DFT results

## the gas-phase dissociative ionization e⁻ + TeCl(NH2) → Te(NH2)⁺ + Cl + 2 e⁻
B2GP-PLYP-D3(BJ)//ωB97X-D3(BJ) results
remark: not checked against measurements; a ground state's spin is unsure
thermochemical reaction threshold ΔE(0 K): 10.78 eV

## hydrogen-free a-SiOC containing 9 at.% carbon (Si42C10O64 cell), reaction Si-O + NH3 → Si-NH2 + H-O of one molecule with one Si-O bond, on average for 3 bonds taken as representative
r2SCAN on r2SCAN+rVV10 geometries results
remark: the same calculation in r2SCAN+rVV10 missed its lab check on reaction energies; the glass is a bond-switching model; at some sites the attacked bond doesn't fully break
overall reaction energy from the free gas molecule and guest-free glass to the product (negative if downhill): 1.14 eV